Computed values

Task: estimate the WC result for an atomically thin sheet of HfVS2Se2.
Answer: net moment 0.2 μB per atom

Q: What does PET-MAD-S 1.6 (machine-learned potential) give for AgMo (#65) (+2.25% [010]/[100] shear strain)?
A: The lowest optical phonon at the zone centre (negative if imaginary) is 57.79 cm⁻¹.

Task: estimate the HSE06@PBE result for Be2MgP2 (#164) (-2.4% [11-20] uniaxial strain).
Answer: calculated smallest direct gap 3.258 eV

Q: What does PBE give for ordered Hf0.5Ti0.5SnO4 (#156) (+1% [0001] uniaxial strain)?
A: The calculated smallest direct gap is 3.674 eV.